DFT results

The (010) surface of PtSbAs in P21/c (9.4 Å film) was studied in BEEF-vdW (remark: doubtful: it includes the strain energy of another functional's geometry), where its γ_surf equals 0.89 J m⁻².
The (110) surface of rutile MoO2 in P42/mnm (9.8 Å film) was studied in PET-OMat-S (machine-learned potential), where its γ_surf equals 1.16 J m⁻².
Within LDA, the (11-20) surface of Ba2TlPCl2 in P-6m2 (6.7 Å film) (remark: doubtful: it includes the strain energy of another functional's geometry) is found to have a γ_surf of 0.48 J m⁻².
The (010) face of monoclinic Cd2MgO3 in Cc (d_slab = 10.4 Å) was studied in HSE06, where its γ_surf equals 1.03 J m⁻².
The (11-20) face of hexagonal NaRb2As in P6_3/mmc (d_slab = 10.8 Å) was studied in PBEsol, where its γ_surf equals 0.28 J m⁻².
The (11-20) face of trigonal RuKTeO6 in P312 (d_slab = 7.8 Å) was studied in HSE06 (remark: not the ground state), where its γ_surf equals 0.50 J m⁻².
Within BEEF-vdW, the (110) face of orthorhombic tungsten phosphide (d_slab = 8.4 Å) (remark: doubtful: it includes the strain energy of another functional's geometry) is found to have a γ_surf of 2.33 J m⁻².
The (11-20) face of rhombohedral TiNa2TeO6 in R-3 (d_slab = 8.1 Å) was studied in N12 (remark: doubtful: it includes the strain energy of another functional's geometry), where its γ_surf equals 0.96 J m⁻².
The (001) face of monoclinic Ga5Zn2Ag4 in C2/m (d_slab = 12.6 Å) was studied in BEEF-vdW (remark: doubtful: it includes the strain energy of another functional's geometry), where its γ_surf equals 0.78 J m⁻².
Within r2SCAN, the (100) face of monoclinic AlAg2 in C2/c (d_slab = 14.2 Å) is found to have a γ_surf of 1.07 J m⁻².
The (010) surface of CoPt3Ni2 in C2/m (8.0 Å film) was studied in r2SCAN (remark: doubtful: it includes the strain energy of another functional's geometry), where its γ_surf equals 2.15 J m⁻².
Within LDA, the (110) face of monoclinic Al4Cu2Co in C2/m (d_slab = 7.9 Å) (remark: doubtful: it includes the strain energy of another functional's geometry) is found to have a γ_surf of 1.37 J m⁻².
Within r2SCAN, the (110) face of monoclinic Ga4Ag2Sc3 in C2/m (d_slab = 11.8 Å) is found to have a γ_surf of 1.25 J m⁻².
The (110) surface of Bi2OSF2 in Pmc21 (6.9 Å film) was studied in SevenNet-0+D3(BJ) (machine-learned potential), where its γ_surf equals 0.48 J m⁻².
The (100) face of tetragonal AlGaZn2Ca in I-4m2 (d_slab = 4.1 Å) was studied in PET-OMat-S (machine-learned potential), where its γ_surf equals 0.85 J m⁻².
Within PBEsol, the (110) face of monoclinic Al2Sr3Ge4 in C2/m (d_slab = 15.8 Å) is found to have a γ_surf of 0.82 J m⁻².
Within PET-OMat-S (machine-learned potential), the (110) face of tetragonal Ga3Co4Ge in P4/mmm (d_slab = 6.0 Å) is found to have a γ_surf of 1.12 J m⁻².
Within PET-OMAD-S (machine-learned potential), the (010) face of orthorhombic Nb2ScB4 in Immm (d_slab = 8.4 Å) is found to have a γ_surf of 3.57 J m⁻².
Within BEEF-vdW, the (101) face of tetragonal Ni4Co2Zr in I4/mmm (d_slab = 11.0 Å) (remark: doubtful: it includes the strain energy of another functional's geometry) is found to have a γ_surf of 2.19 J m⁻².
The (100) surface of ScTaCo2Bi2 in Pmn21 (6.4 Å film) was studied in r2SCAN, where its γ_surf equals 1.58 J m⁻².
Within PET-OMAD-S (machine-learned potential), the (110) face of tetragonal MoW4Ta3 in P4/mmm (d_slab = 9.0 Å) is found to have a γ_surf of 3.16 J m⁻².
The (111) face of antifluorite potassium hexabromoiridate(IV) (d_slab = 11.7 Å) was studied in r2SCAN+SOC (remark: doubtful: it includes the strain energy of another functional's geometry), where its γ_surf equals 0.09 J m⁻².
The (11-20) face of trigonal Pd2ZrBaSb2 in P-3m1 (d_slab = 9.1 Å) was studied in SOGGA (remark: doubtful: it includes the strain energy of another functional's geometry), where its γ_surf equals 1.03 J m⁻².
The (001) face of orthorhombic Cu5Au6 in Immm (d_slab = 11.8 Å) was studied in HSE06 (remark: doubtful: it includes the strain energy of another functional's geometry), where its γ_surf equals 1.03 J m⁻².
Within HSE06, the (100) face of monoclinic VNb5 in C2/m (d_slab = 9.7 Å) (remark: doubtful: it includes the strain energy of another functional's geometry) is found to have a γ_surf of 2.19 J m⁻².
The (001) surface of KAs in P212121 (17.3 Å film) was studied in HISS (remark: doubtful: it includes the strain energy of another functional's geometry), where its γ_surf equals 0.20 J m⁻².
The (110) surface of Sr2Mn2SnO8 in C2/m (5.2 Å film) was studied in PBEsol, where its γ_surf equals 0.82 J m⁻².
The (11-20) surface of PtNiF2 in R-3m (8.4 Å film) was studied in mBEEF (remark: doubtful: it includes the strain energy of another functional's geometry), where its γ_surf equals 0.43 J m⁻².
The (010) surface of GaO in Immm (7.9 Å film) was studied in PBEsol, where its γ_surf equals 0.55 J m⁻².
Within r2SCAN, the (11-20) face of trigonal Bi3In4Au3 in P3m1 (d_slab = 4.4 Å) is found to have a γ_surf of 0.38 J m⁻².
Within MS-B86bl, the (001) face of cubic ZrS2 (zirconium disulfide) in Fd-3m (d_slab = 10.3 Å) (remark: doubtful: it includes the strain energy of another functional's geometry) is found to have a γ_surf of 0.40 J m⁻².
The (010) face of orthorhombic InPd2 in Pnma (d_slab = 8.4 Å) was studied in HSE06 (remark: doubtful: it includes the strain energy of another functional's geometry), where its γ_surf equals 1.27 J m⁻².